First-principles data

monoclinic ZrO2 (P21/c), complex formed by substitutional F on the O site and H in an interstitial position, lowest-energy configuration for each charge state
functional: hybrid DFT (HSE06)
remark: the pair may not be bound; it may have changed its form; not checked against measurements
ε(+2/0) − E_VBM at -2% biaxial (001) strain: 3.808 eV

inward diffusion of O at the Si-terminated MnP-type RhSi(011) surface, axes b < a < c, 1.3 O atoms/nm², from its most stable site up to 2.15 Å deep to that 2.15 to 4.3 Å deep
functional: BEEF-vdW + harmonic transition-state theory on rescaled rev-vdW-DF2 geometries and vibrations
remark: not checked against measurements
log₁₀ rate constant (s⁻¹) at 200 °C: 9.4
log₁₀ rate constant (s⁻¹) at 300 °C: 10.0
log₁₀ rate constant (s⁻¹) at 400 °C: 10.5

OH-terminated α-Al2O3(0001) with 15.3 bridging OH nm⁻², band of the C-H stretch of CH bonded to two C (the lower in wavenumber of 2 such; 2 modes per cell) at the reacting site after the step O-H* + Hf(MeCp)2Me(OMe) → O-Hf(MeCp)2(OMe)* + CH4, slab model with a cell area of 1.4 nm²
functional: DFT (PBEsol)
remark: not checked against measurements; the product may have lower forms; rough, from few k-points
IIR per cell (in-plane, x + y): 28 km/mol

the reaction Co(tmeda)Cl2* + AlI2* → Co(tmeda)Cl* + AlClI2* on Al/Co-terminated CoAl(110), tmeda: tetramethylethylenediamine
functional: r2SCAN+rVV10//rev-vdW-DF2
remark: the same calculation in rev-vdW-DF2 missed its lab check; the energy of spin polarization is rev-vdW-DF2's; a bond is so stretched that an adsorbate may be little more than its pieces; may be too high, as its change with spin is borrowed; the barrier may be far too high, as the path may not begin at the reactant's lowest pose; the slab's lower magnetic state isn't used; further bonds break past the saddle
activation energy relative to the separately adsorbed reactants: 0.92 eV

(0001) face of ruthenium with 25% of its hcp hollows filled by oxygen in a 2×2 superstructure, surface Ru atom (bonded to O and 9 Ru, and to Cl of the adsorbate; 1.1 Å below the adsorbate-free surface's top heavy atom; one of 2 alike) beside intact adsorbed BCl3, surface coverage 0.99 nm⁻²
functional: r2SCAN ΔSCF on r2SCAN+rVV10 geometries
remark: its lab check passed, but had no case like this; at best metastable, as a reacted form is lower
Ru 3d5/2 BE (vs. EF, one-point calibration to experiment): 280.11 eV
Ru 3d5/2 BE shift from the substrate signal: 0.11 eV
Ru 3d5/2 XPS shift due to initial-state effects, measured from the substrate's own peak: 0.18 eV
final-state component of the Ru 3d5/2 CLS (referenced to the substrate line): -0.07 eV

cubic Cu (Fm-3m), substrate-free layer, 0.41 nm thick, parallel to the (111) plane, 2 monolayers, 300 K, transport along [1-21]
functional: RPBE on rescaled r2SCAN geometries
remark: not checked against measurements
width-normalized ballistic conductance at ΔEF = -0.2 eV: 5.67 G₀/nm
width-normalized ballistic conductance at ΔEF = -0.1 eV: 6.18 G₀/nm
width-normalized ballistic conductance at ΔEF = +0.1 eV: 6.41 G₀/nm
width-normalized ballistic conductance at ΔEF = +0.2 eV: 6.48 G₀/nm

AlH(CH3)2F* → AlH(CH3)F* + CH3* on Al/Ir-terminated IrAl(110)
functional: optB88-vdW//rev-vdW-DF2
remark: this method puts whole depositions too far uphill; a bond is so stretched that an adsorbate may be little more than its pieces
reaction energy at infinite separation of the adsorbed species: -0.36 eV

amorphous gallium-zinc oxide (1:2 Ga:Zn), Zn atom (bonded to 4 O; 3.42 Å from the defect) at an O vacancy (charge +2; the missing O was bonded to 4 Zn; nearest metals Zn at 2.2 Å, Zn at 2.6 Å, Zn at 3.0 Å, Ga at 3.1 Å and Zn at 3.2 Å)
functional: DFT (r2SCAN)
remark: such values missed their lab check; a learned potential made the glass
C_Q(⁶⁷Zn): 17.9 MHz
electric field gradient asymmetry parameter: 0.56

amorphous indium-gallium oxide (1:5 In:Ga), In atom (neighbours O at 2.05, 2.10, 2.11, 2.16, 2.25 and 2.36 Å; nearest metal Ga at 3.00 Å), no defects, quench #1
functional: LAK ΔSCF on r2SCAN geometries
remark: not checked against measurements; a learned potential made the glass
In 3d XPS binding energy shift vs. the mean over In atoms in the defect-free film: -0.40 eV

clean TiN(100) slab, Cl atom (bonded to Zr, and to Ti of the surface; one of 4 alike) of intact adsorbed ZrCl4, surface coverage 0.86 nm⁻²
functional: r2SCAN+rVV10
bonded Cl–Zr distance: 2.49 angstrom
Cl(adsorbate)-Ti(surface) bond distance: 2.58 angstrom
perpendicular height above the outermost heavy atom of the adsorbate-free substrate: 2.5 angstrom

cubic RuAl (Pm-3m), Ta diffusion by exchange with a vacancy, substitutional on the Al site, paired with V_Al
functional: DFT (r2SCAN)
QB(Ta, TS) from Bader charge analysis: 1.35 e
magnetic moment of Ta at the transition state: 0.03 μB
transition-state relaxation volume: 4.7 Å^3
shortest Ta–Ru separation in the transition-state geometry: 2.40 angstrom

Br-substituted hydroxylated hexagonal La2O3(0001) (rearranged OH termination, 7.5 OH replaced per nm²), reaction OH(surface) + 1/2 Br2(g) → Br(surface) + 1/2 O2(g) + 1/2 H2(g), in-plane supercell area: 1.20 nm2
functional: RPBE//r2SCAN+rVV10
remark: not checked against measurements; a rebuilt layer, which a real surface needn't reach
average ΔE of reaction over the coverage range from zero to the present coverage: 0.93 eV

gas-phase bond fission of MgH(NH2) yielding Mg(NH2) + H
functional: r2SCAN-D4//ωB97X-D3(BJ)
remark: not checked against measurements
BDE at 0 K: 2.85 eV

unsupported (100) nanosheet comprising 6 cationic layers of m-Hf0.5Zr0.5O2 (P21/c), alternating Hf/Zr layers, 1 × (3 O → 2 N) substitution per face per 27 Å² cell
functional: r2SCAN on r2SCAN+rVV10 geometries
remark: not checked against measurements
specific surface energy (mean of both faces, relative to the crystal and free NH3 and H2O at 0 K): 4.78 J/m²
E_form referenced to monoclinic P21/c bulk and free molecular NH3 and H2O at 0 K: 1364.5 meV per cation
ΔE per 3 O → 2 N substitution (vs. bare film, NH3 in, H2O out, negative if favorable): 5.043 eV
absolute difference in E_vac between the top and bottom surfaces: 0.01 eV

adsorbate-free Mo (110) facet, Cl atom (bonded to Hf, and to Mo of the surface; one of 3 alike) of intact adsorbed HfCl4, surface coverage 0.89 nm⁻²
functional: PBEsol ΔSCF on r2SCAN+rVV10 geometries
remark: not checked against measurements
Cl 2p3/2 BE shift (after adding the work function of the surface without adsorbates, reference: Cl attached to Hf in HfCl4 vapor): -2.31 eV

wurtzite-structure Al0.75Sc0.25N with 8.33% of its cation sites occupied by Y, (0001) thin film, in-plane biaxial strain -3%, one Al32Sc12Y4N48 quasirandom supercell, homogeneous ferroelectric switching along the path through the planar h-BN-like configuration
functional: DFT (r2SCAN)
remark: not checked against measurements
energy barrier for polarization reversal: 505.1 meV per formula unit
relative energy of the reversed state (initial state = 0, dopants not redistributed): 14.2 meV per formula unit

Si-I, complex formed by substitutional B and F in an interstitial position, charge 0, atom: F with 2 Si at 1.74 to 1.77 Å, part of the defect
functional: PBEsol ΔSCF on r2SCAN geometries
remark: such values missed their lab check, which had only other elements; one k-point can split like atoms by about 0.3 eV
F 1s core-level binding energy shift relative to interstitial F in charge state +1: -0.37 eV

tetragonal Ru2Al3 (I4/mmm), substitutional Mg on the Al site, 4e sublattice of Al
functional: RPBE
remark: not checked against measurements
relative formation energy of Mg (most stable site = 0) under extreme Ru-rich conditions, at which a native defect forms at no energy cost: 0.00 eV
relative formation energy of Mg (most stable site = 0) under extreme Al-rich conditions, at which a native defect forms at no energy cost: 0.86 eV
defect formation energy relative to the lowest-energy Mg site, with chemical potentials halfway between their extremes: 0.00 eV

NiAl (110) surface, bare before adsorption, with 4.3 × 10¹⁴ Cl atoms/cm² adsorbed, reaction 1/2 Cl2(g) → Cl(surface), in-plane supercell area: 0.92 nm2
functional: RPBE//r2SCAN+rVV10
remark: r2SCAN+rVV10 missed its lab check
average ΔE of reaction over the coverage range from zero to the present coverage: -1.49 eV
mean energy change of the reaction on going from 1.1 nm⁻² to this coverage: -1.51 eV

surface of dried amorphous SiO2, with exposed Si atoms under strain and 1.4 free OH per square nanometre, reacted C2H4 (inserted into a surface Si-O bond), surface coverage 0.69 nm⁻²
functional: r2SCAN on r2SCAN+rVV10 geometries
remark: one small patch, and a learned potential made the glass; the surface is metastable, as it has a lower form; other products may be lower
adsorption-induced vacuum level shift ΔE_vac (relative to the surface without adsorbate): -0.39 eV

In-Ga-Zn oxide (amorphous, 5:1:3 metal atomic ratio), In atom (neighbours O at 2.15, 2.15, 2.23, 2.24 and 2.32 Å; nearest metal Ga at 2.98 Å; 2.12 Å from the defect) with the most spin in its sphere at an O vacancy (charge +1; the missing O was bonded to 2 In and 2 Zn; nearest metals Zn at 1.7 Å, In at 2.1 Å, In at 2.2 Å, Zn at 2.9 Å and Zn at 3.4 Å)
functional: LAK on r2SCAN geometries
remark: not checked against measurements; a learned potential made the glass; the structure isn't a minimum in HSE06; it may ionize in a larger cell; the isotropic part lacks core polarization; this form is never the stable one in HSE06
¹¹⁵In hyperfine tensor average (Axx + Ayy + Azz)/3: 1370 MHz
weakest principal hyperfine coupling to the indium-115 nucleus: 1319 MHz
principal value of A(¹¹⁵In) with the second-largest magnitude: 1325 MHz
¹¹⁵In hyperfine interaction along the principal axis of strongest coupling: 1466 MHz

β-Si3N4(0001) with 6.0 OH/nm² and 6.0 NH/nm², full inhibitor layer of bis(dimethylamino)dimethylsilane (bound by SiMe2(NMe2)2 + H* → SiC4H12N* + C2H7N), supercell area 1.50 nm², surface density 2.0 molecules per nm²
functional: r2SCAN+rVV10
remark: this method missed its lab check on layers' densities and losses; the slab has a lower form
mean reaction energy per molecule: -1.16 eV
ΔE for re-adding the most weakly bound molecule to the layer: -1.31 eV

loss of Cl⁻ from BCl2(O2CH) on gas-phase electron attachment to leave neutral BCl(O2CH)
functional: r2SCAN-D4//ωB97X-D3(BJ)
remark: not checked against measurements
thermochemical onset at 0 K: 0.71 eV

low-density a-InGaZnO4 model with ρ = 5.24 g·cm⁻³, O atom (bonded to 2 In and 2 Zn at 1.93 to 2.28 Å), no defects, quench #3
functional: LAK on r2SCAN geometries
remark: such values missed their lab check; a learned potential made the glass
¹⁷O quadrupolar coupling constant C_Q: -2.11 MHz